LaCu4In [F-43m] was studied in SevenNet-0 (machine-learned potential), where its formation energy equals -0.22 eV per atom.